Calculated properties

Within AK13, ordered KRbS₀.₅Se₀.₅ [P4mm, #99] is found to have an extinction coefficient at 193 nm of 0.411 and a n_avg (long-wavelength limit, mean over directions) of 1.643. YLiO2 [R-3m] was studied in EV93, where its extinction coefficient at 193 nm equals 0.720, its n_avg (long-wavelength limit, mean over directions) equals 1.805 and its Δn (ne − no) equals -0.220. Within hybrid DFT (HSE06), 2H-YCuO2 [P63/mmc] (remark: doubtful: two programs disagree under PBEsol) is found to have an extinction coefficient at 193 nm of 0.614. Within DFT-PBEsol, Sr3Lu2O5Te [P4/mmm] is found to have an extinction coefficient at 193 nm of 1.452.